compound & system & theory & remark & result \\
\hline
SiO$_{2}$(101) (α-cristobalite, 4.9 single silanols/nm²) & band of the symmetric C-H stretch of CH3 bonded to C (one mode per cell) at the reacting site after the step Hf-O-H* + ZnEt2 → Hf-O-ZnEt* + C2H6 (earlier: HfCl4 binds at O-H and loses Cl as HCl, then H2O replaces the grafted group's Cl with OH, releasing HCl (three times)), lateral cell size 1.6 nm² & r2SCAN+rVV10 & not checked against measurements; the product may have lower forms & IR band intensity per simulation cell (electric field along the surface normal) 5.1 km/mol \\
β-Si$_{3}$N$_{4}$(0001) with surface densities of 6.0 nm⁻² for NH$_{2}$ and 6.0 nm⁻² for NH & band of the rock of NH2 bonded to Si (3 modes per cell) at the reacting site after the step N-H* + SiMe3(NMe2) → N-SiMe2(NMe2)* + CH4, lateral cell size 1.5 nm² & DFT-PBEsol & not checked against measurements; the product may have lower forms; rough, from few k-points & I$_{IR}$ per cell (in-plane, x + y) 330 km/mol \\
OH-terminated amorphous InGaZnO$_{4}$ (6.9 OH nm⁻²) & band of the bend of OH bonded to Al (one mode per cell) at the reacting site after the step O-AlMe(OiPr)* + H2O → O-Al(OH)(OiPr)* + CH4 (earlier: AlMe2(OiPr) monomer binds at O-H and loses Me as CH4), lateral cell size 1.2 nm² & rev-vdW-DF2 & not checked against measurements; one small patch, and a learned potential made the glass; the product may have lower forms & IR band intensity per simulation cell (electric field along the surface normal) 87 km/mol \\
pristine Si(100) in the p(2×2) asymmetric-dimer structure & band of the C-H stretch of CH3 bonded to N (the lower in wavenumber of 2 such; one mode per cell) at the reacting site after the step HfCp(NMe2)3 → Hf(C5H5)(NMe2)2* + NMe2*, lateral cell size 1.2 nm² & DFT-PBEsol & not checked against measurements; the product may have lower forms; rough, from few k-points & I$_{IR}$ per cell (in-plane, x + y) 250 km/mol \\